* Lu3Sc4MgIr8 in P4/mmm: phonons alone in r2SCAN, at 300 K r2SCAN electron mean free path at 300 K 82.2 nm
* MgTi5N6 in No. 12: phonons alone in r2SCAN, at 300 K r2SCAN electron mean free path at 300 K 4.4 nm
* ThCoGe3 in No. 107: phonons alone in r2SCAN, at 300 K r2SCAN electron mean free path at 300 K 9.0 nm
* PrAuAl in No. 62: phonons alone in r2SCAN, at 300 K r2SCAN electron mean free path at 300 K 2.6 nm
* Tb2MgGe2H in P4/mbm: phonons alone in r2SCAN, at 300 K r2SCAN electron mean free path at 300 K 7.2 nm
* Hf3RuOs2 in Cmmm: phonons alone in r2SCAN, at 300 K r2SCAN electron mean free path at 300 K 65.0 nm
* NaAu2Tl in No. 51: phonons alone in r2SCAN, at 300 K r2SCAN electron mean free path at 300 K 7.3 nm
* rock-salt TiC in Fm-3m: phonons alone in r2SCAN, at 300 K r2SCAN electron mean free path at 300 K 23.2 nm
* V5C2 in No. 15: phonons alone in r2SCAN, at 300 K r2SCAN electron mean free path at 300 K 3.7 nm
* Sm3Pd4As4 in No. 71: phonons alone in r2SCAN, at 300 K r2SCAN electron mean free path at 300 K 4.3 nm
* NbBi in No. 129: phonons alone in r2SCAN, at 300 K r2SCAN electron mean free path at 300 K 5.0 nm
* NbMoSi4 in P4/mmm: phonons alone in r2SCAN, at 300 K r2SCAN electron mean free path at 300 K 12.7 nm
* TiBeB in P63/mmc: phonons alone in r2SCAN, at 300 K r2SCAN electron mean free path at 300 K 6.7 nm
* LiMgHfB6 in No. 187: phonons alone in r2SCAN, at 300 K r2SCAN electron mean free path at 300 K 15.0 nm
* RbCo2As2 in No. 139: phonons alone in r2SCAN, at 300 K r2SCAN electron mean free path at 300 K 11.2 nm
* HoIr3B2 in P6/mmm: phonons alone in r2SCAN, at 300 K r2SCAN electron mean free path at 300 K 4.2 nm
* Ti2InN in No. 194: phonons alone in r2SCAN, at 300 K r2SCAN electron mean free path at 300 K 6.7 nm
* Ti5Al2C3 in R-3m: phonons alone in r2SCAN, at 300 K r2SCAN electron mean free path at 300 K 12.2 nm
* TbCoC2 in No. 38: phonons alone in r2SCAN, at 300 K r2SCAN electron mean free path at 300 K 5.7 nm
* Zr2B2C in No. 194: phonons alone in r2SCAN, at 300 K r2SCAN electron mean free path at 300 K 30.7 nm
* Li8Hg2Sn in No. 166: phonons alone in r2SCAN, at 300 K r2SCAN electron mean free path at 300 K 5.3 nm
* LiCuSb in No. 216: phonons alone in r2SCAN, at 300 K r2SCAN electron mean free path at 300 K 13.3 nm
* ScZrInN in No. 186: phonons alone in r2SCAN, at 300 K r2SCAN electron mean free path at 300 K 16.6 nm
* Ti4Be2C5 in P-3m1: phonons alone in r2SCAN, at 300 K r2SCAN electron mean free path at 300 K 22.0 nm
* Re2OsB6 in No. 194: phonons alone in r2SCAN, at 300 K r2SCAN electron mean free path at 300 K 20.4 nm
* PtHg4 in No. 229: phonons alone in r2SCAN, at 300 K r2SCAN electron mean free path at 300 K 18.1 nm
* Li2PdGa in F-43m: phonons alone in r2SCAN, at 300 K r2SCAN electron mean free path at 300 K 9.9 nm
* ScHfN2 in No. 194: phonons alone in r2SCAN, at 300 K r2SCAN electron mean free path at 300 K 9.3 nm
* Hf3Ti2GeB8 in No. 187: phonons alone in r2SCAN, at 300 K r2SCAN electron mean free path at 300 K 15.0 nm
* Hf3BeB4C in P-6m2: phonons alone in r2SCAN, at 300 K r2SCAN electron mean free path at 300 K 37.3 nm
* Hf3O in P-31m: phonons alone in r2SCAN, at 300 K r2SCAN electron mean free path at 300 K 3.9 nm
* TiNb2Cu in No. 129: phonons alone in r2SCAN, at 300 K r2SCAN electron mean free path at 300 K 1.7 nm